First-principles data

Within RPBE, C at the bcc Ta Σ5 (310)[001] symmetric tilt GB (one solute atom per 1.04 nm²) (remark: the same calculation in r2SCAN missed its lab check) is found to have a ΔE_seg for the lowest-energy segregation site, bulk Ta interstitial reference (negative = attractive) of -0.80 eV. Within HSE06-D3(BJ)//r²SCAN+rVV10, the reaction O-W(NtBu)2(NMe2)* + H2O → O-W(NtBu)(NHtBu)(NMe2)(OH)* (addition across a double bond; following O-H* + W(NtBu)2(NMe2)2 → O-W(NtBu)2(NMe2)* + HNMe2; the grafted W is bonded to one O of the surface) on α-cristobalite SiO2(101) with 4.9 single silanols per nm² (1.63 nm² cell) (remark: not checked against measurements) is found to have an activation energy Ea measured from the adsorbed state of 0.65 eV, a barrier height measured from the separated reactants of -0.09 eV and a backward energy barrier of 0.54 eV. Reacted acetylacetone (enol) (split into C5H7O2 (with no bond to the surface) and H (on O)) on hydroxylated MgO(111) (13.1 bridging OH/nm²) (coverage 1.09 per nm²) was studied in r²SCAN on r²SCAN+rVV10 geometries (remark: other products may be lower), where its ΔE_vac relative to the adsorbate-free surface equals 1.08 eV. As in an interstitial position in rhombohedral lithium niobate (R3c) (with the pure elements as reservoirs) was studied in DFT-HSE06 (remark: a lower state may be missing; an unsure finite-size correction; the guest may have taken a host atom's site; not checked against measurements), where its defect formation enthalpy with the Fermi energy at midgap equals -0.60 eV. the gas-phase oxidative addition Rh(C2H4)2(acac) + CH3CH2I → Rh(C2H4)2(C2H5)(acac)I (acac: acetylacetonate) was studied in PW6B95-D3(BJ)//ωB97X-D3(BJ) (remark: the same calculation in ωB97M-V missed its lab check on activation energies; backside and radical paths weren't searched), where its enthalpy of the singlet transition state relative to the separated reactants at 298 K equals 129.6 kJ/mol. Within r²SCAN+rVV10, an unsaturated bond on a Ge atom bonded to three other Ge atoms, close to the interface of GeO2 on Ge(001) (1.5 Å into the Ge from interface 2, total charge 0, reaction: Ge• + HF → Ge-F + H) (remark: one path at one site in one model; not checked against measurements) is found to have a reaction energy referenced to isolated reactants, with the products fully separated of 1.20 eV. Within LAK on r²SCAN geometries, an In atom (bonded to 4 O and 1 H; to 5 O without the defect; 1.85 Å from the defect) at an O vacancy holding one H (charge -1; as H on metal; the missing O was bonded to 2 In, 1 Ga and 1 Zn; nearest metals In at 1.8 Å, Zn at 1.9 Å, Ga at 2.3 Å, In at 2.6 Å and Zn at 3.0 Å) in glassy InGaZnO4 (remark: such values missed their lab check, which had only other elements; a learned potential made the glass; it may ionize in a larger cell; metals trap two of the electrons, and in HSE06 such forms are almost never as stable as charge +1; the sign means little, as η is near 1) is found to have a ¹¹⁵In quadrupolar coupling constant C_Q of 197 MHz. Within DFT-r2SCAN, an interstitial Ga atom in densified a-SiO2 (charge +3, Fermi level at mid-gap, mean over cells' lowest sites) (remark: not checked against measurements; the glass is a bond-switching model) is found to have a dissolution energy relative to bulk Ga of 5.63 eV and an E_sol (ref. free Ga atom) of 2.79 eV. An isolated 1.12 nm thick (101) slab of dimolybdenum nitride (Mo2N) (I4_1/amd) (18 atomic layers, both faces Mo-terminated and cut 0.94 Å above the next Mo/N layer, 300 K, current along [1-1-1]) was studied in RPBE on rescaled r²SCAN geometries (remark: not checked against measurements), where its ballistic conductance per unit width G/W equals 5.56 G₀/nm, its ballistic conductance per unit area equals 0.380 ×10¹⁵ S/m², its area-normalized ballistic conductance relative to bulk equals 0.425 and its bulk-normalized conductivity (CRTA, same τ as bulk) equals 0.193. The 60 In atoms in amorphous In-Ga-Zn oxide (In:Ga:Zn = 10:1:1) (defect-free, quenched sample 5) was studied in r²SCAN with semicore states (remark: such values missed their lab check, which had only other elements; a learned potential made the glass), where its all-site mean magnitude of C_Q (e²qQ/h) for ¹¹⁵In equals 215 MHz, its mean absolute ¹¹⁵In quadrupolar coupling constant C_Q over the 31 sites coordinated by 5 O atoms equals 232 MHz and its mean absolute ¹¹⁵In quadrupolar coupling constant C_Q over the 29 sites coordinated by 6 O atoms equals 196 MHz. Within r²SCAN-D4//ωB97X-D3(BJ), the reactant complex of the gas-phase oxidative addition MoHCp(CO)2 + N2H4 → MoH(NH2)2Cp(CO)2 (singlet) (remark: not checked against measurements) is found to have an enthalpy minus the summed enthalpies of the isolated reactants, all at 298 K of -147.9 kJ/mol. An O atom (bonded to 1 In and 2 Ga; 2.85 Å from the defect) at an O vacancy (charge 0; the missing O was bonded to 3 In and 1 Ga; nearest metals Ga at 1.6 Å, In at 2.1 Å, In at 2.3 Å, In at 2.6 Å and In at 3.2 Å) in amorphous indium gallium oxide with an atomic In:Ga ratio of 1:1 was studied in LAK on r²SCAN geometries (remark: such values missed their lab check; a learned potential made the glass), where its ¹⁷O quadrupolar coupling constant C_Q equals 4.36 MHz.